DFT results

| Compound | Case | Theory | Remark | Result |
|---|---|---|---|---|
| aqueous Si–N bond cleavage in Si(OH)3-N(SiH3)2 (Si3N4 cluster model) by H2O with the assistance of H3PO4 | 3 further explicit waters, etchant at 1 mol/L, associative path | LC-ωPBE-D3(BJ)/SMD//B3LYP-D4 | this method missed its lab check | Gibbs energy of the reactant complex relative to the separated reactants (25 °C) 17.5 kJ/mol; Gibbs energy of the first transition state relative to the separated reactants (Si-O forms, 25 °C) 79.0 kJ/mol; Gibbs energy of the first intermediate relative to the separated reactants (adduct, 25 °C) 50.5 kJ/mol; Gibbs energy of the second intermediate relative to the separated reactants (adduct, 25 °C) 43.6 kJ/mol; Gibbs energy of the product complex relative to the separated reactants (25 °C) -2.4 kJ/mol |
| the aqueous cleavage of the Si-H bond of SiH(GeH3)F-H (a cluster model of SiGe) by HF2⁻ | 3 further explicit waters, etchant at 1 mol/L, associative path | r2SCAN-D4/SMD//B3LYP-D4 | this method missed its lab check | Gibbs energy of the reactant complex relative to the separated reactants (25 °C) 29.0 kJ/mol; Gibbs energy of the intermediate relative to the separated reactants (adduct, 25 °C) 8.6 kJ/mol; Gibbs energy of the second transition state relative to the separated reactants (Si-H breaks and H transfer, 25 °C) 42.8 kJ/mol; Gibbs energy of the product complex relative to the separated reactants (25 °C) -96.3 kJ/mol |
| the aqueous cleavage of the Ge-H bond of GeH(GeH3)2-H (a cluster model of germanium) by HF2⁻ with NH4⁺ | 3 further explicit waters, etchant at 1 mol/L, its parts already together, direct path with no adduct | PBE0-D3(BJ)/SMD//B3LYP-D4 | this method missed its lab check | Gibbs energy of the reactant complex relative to the separated reactants (25 °C) 23.0 kJ/mol; Gibbs energy of the transition state relative to the separated reactants (2 Ge-F bonds form, Ge-H breaks and H transfer, 25 °C) 130.8 kJ/mol; Gibbs energy of the product complex relative to the separated reactants (25 °C) 37.3 kJ/mol |
| aqueous Ge–Si scission in a Ge(SiH3)(OH)2-SiH3 cluster used to model SiGe (H2O as the attacking species, ethylenediamine as the promoter) | 3 further explicit waters, etchant at 1 mol/L, associative path | PBE0-D3(BJ)/SMD//B3LYP-D4 | this method missed its lab check | Gibbs energy of the reactant complex relative to the separated reactants (25 °C) 6.2 kJ/mol; Gibbs energy of the first intermediate relative to the separated reactants (adduct, 25 °C) 39.6 kJ/mol; Gibbs energy of the second transition state relative to the separated reactants (Ge-Si breaks, 25 °C) 89.7 kJ/mol; Gibbs energy of the second intermediate relative to the separated reactants (with the bond broken and a new group on the center, 25 °C) 82.4 kJ/mol; Gibbs energy of the third transition state relative to the separated reactants (H transfer, 25 °C) 83.7 kJ/mol; Gibbs energy of the product complex relative to the separated reactants (25 °C) -1.4 kJ/mol |
| Mo-O bond breaking by acid hydrolysis (H3O⁺, aqueous) in the MoO2(OH)-OMoO2OH cluster model of MoO3 | 3 further explicit waters, etchant at 1 mol/L, hydrolysis | r2SCAN-D4/SMD//B3LYP-D4 | this method missed its lab check; probably too high, as the hydronium must stay beside the bond; includes the metal's uptake of water; the metal may hold too few waters; forms with a further bridge, which can be much lower, were left out | Gibbs energy of the reactant complex relative to the separated reactants (25 °C) 15.6 kJ/mol; Gibbs energy of the product complex relative to the separated reactants (25 °C) 41.8 kJ/mol |
| the aqueous cleavage of the Si-C bond of Si(OH)3-CH2Cl (a cluster model of a low-k film, as made or after a plasma) by F⁻ | 3 further explicit waters, etchant at 1 mol/L, associative path | r2SCAN-D4/SMD//B3LYP-D4 | this method missed its lab check | Gibbs energy of the reactant complex relative to the separated reactants (25 °C) -0.3 kJ/mol; Gibbs energy of the first transition state relative to the separated reactants (Si-F forms, 25 °C) 35.3 kJ/mol; Gibbs energy of the intermediate relative to the separated reactants (adduct, 25 °C) 28.9 kJ/mol; Gibbs energy of the second transition state relative to the separated reactants (Si-C breaks and H transfer, 25 °C) 116.3 kJ/mol; Gibbs energy of the product complex relative to the separated reactants (25 °C) -80.4 kJ/mol |
| Zr(OH)3-NHZr(OH)3 + H3O⁺ acid hydrolysis reaction (aq, Zr–N cleavage, cluster model of oxidized Zr nitride surface) | 3 further explicit waters, etchant at 1 mol/L, hydrolysis | PBE0-D3(BJ)/SMD//B3LYP-D4 | this method missed its lab check; includes the metal's uptake of water; the metal may hold too few waters; forms with a further bridge, which can be much lower, were left out | Gibbs energy of the reactant complex relative to the separated reactants (25 °C) -141.3 kJ/mol; Gibbs energy of the product complex relative to the separated reactants (25 °C) -170.4 kJ/mol |
| the aqueous cleavage of the Ge-Si bond of Ge(SiH3)(OH)2-SiH3 (a cluster model of SiGe) by F⁻ | 2 further explicit waters, etchant at 1 mol/L, associative path | ωB97M-V/C-PCM//B3LYP-D4 | this method missed its lab check | Gibbs energy of the reactant complex relative to the separated reactants (25 °C) 5.5 kJ/mol; Gibbs energy of the first transition state relative to the separated reactants (Ge-F forms, 25 °C) 23.6 kJ/mol; Gibbs energy of the first intermediate relative to the separated reactants (adduct, 25 °C) 20.1 kJ/mol; Gibbs energy of the second transition state relative to the separated reactants (Ge-Si breaks, 25 °C) 93.6 kJ/mol; Gibbs energy of the second intermediate relative to the separated reactants (with the bond broken and a new group on the center, 25 °C) 88.6 kJ/mol; Gibbs energy of the third transition state relative to the separated reactants (H transfer, 25 °C) 96.2 kJ/mol |